Calculated properties

crystal; system; theory; remark; Si 2p3/2 binding energy (referenced to the vacuum level of the adsorbate-free surface, calibrated to one measured line) [eV]; Si 2p3/2 relative binding energy (substrate line set to zero) [eV]
Si(100)-(2×1), with one H on each dimer atom; "surface Si atom (bonded to 3 Si, and to S of the adsorbate; 2.8 Å below the adsorbate-free surface's top heavy atom; one of 2 alike) beside reacted SF4 (split into F2S (on Si) and 2 × F (on Si)), coverage 0.85 per nm²"; PBEsol ΔSCF on r2SCAN+rVV10 geometries; "its lab check passed, but had no case like this; other products may be lower"; 104.57; 0.58
dried amorphous SiO2, with strained, exposed Si and 1.4 free OH per nm²; "surface Si atom (bonded to 3 O, and to Cl of the adsorbate; 1.5 Å below the adsorbate-free surface's top heavy atom) beside reacted HfCl4 (split into Cl3Hf (on O) and Cl (on Si)), coverage 0.69 per nm²"; PBEsol ΔSCF on r2SCAN+rVV10 geometries; "its lab check passed, but had no case like this; one small patch, and a learned potential made the glass; the surface is metastable, as it has a lower form; other products may be lower"; 108.92; 0.35